Computed values

## Mo(110) slab with a p(2×1) array of O adatoms in threefold-coordinated hollows (½ monolayer), surface Mo atom (bonded to H, O and 10 Mo, and to S of the adsorbate; 1.1 Å below the adsorbate-free surface's top heavy atom) beside reacted MeSH (split into CH3S (on Mo) and H (on Mo)), adsorbate coverage of 0.89 per nm²
PBEsol ΔSCF on r2SCAN+rVV10 geometries results
remark: its lab check passed, but had no case like this; other products may be lower
EB(Mo 3d5/2) (EF = 0, calibrated to one experimental line): 228.13 eV
Mo 3d5/2 chemical shift referenced to the substrate's own Mo 3d5/2 line: 0.23 eV